Formula	Symmetry	Case	Method	Result
K2SCl6	Fm-3m	Se dopant on a Cl site, 1 in 24	HSE06	calculated largest gap near EF 1.406 eV; calculated gap between the highest occupied and lowest unoccupied levels 0.947 eV; total spin magnetic moment of the cell 1 Bohr magnetons; largest single-site spin moment (m_max) 0.526 Bohr magnetons
HfSeTe	Cm	Sb substituting for Te (site 4 of 5), 1 in 10	HSE06+D3(BJ)	electronic DOS in a window of about ±0.4 eV centered on the Fermi energy 0.141 states/eV per atom
InAlTe3	Cc	-	r2SCAN	ΔHf -0.51 eV/atom
orthorhombic CaFeO3(100) slab	-	10.5 Å film	r2SCAN+rVV10	net magnetization 0.80 μ_B/atom